Computed values

formula	symmetry	case	functional	result
Hf2ZrSe6	P-3m1	+1.2% biaxial strain in the (0001) plane	PBE+D3(BJ)	energy relative to the unstrained cell 2.756 meV/atom; mean in-plane stress, positive in tension 1.563 GPa
CoFe	R-3m, rhombohedral	under uniaxial strain of +0.75% in the [0001] direction	MEAM (force field)	energy relative to the unstrained cell 4.040 meV/atom; uniaxial stress, positive in tension 9.557 GPa
La2RuAlO6	I4/m, tetragonal	ε_biax = -0.75% in the (001) plane	MACE-MPA-0 (machine-learned potential)	energy relative to the unstrained cell 1.145 meV/atom; mean in-plane stress, positive in tension -2.069 GPa
ZrSn4S8Se2	P3m1, trigonal	ε_biax = +0.5% in the (0001) plane	PET-OMat-S+D3(BJ) (machine-learned potential)	energy relative to the unstrained cell 0.540 meV/atom; mean in-plane stress, positive in tension 0.740 GPa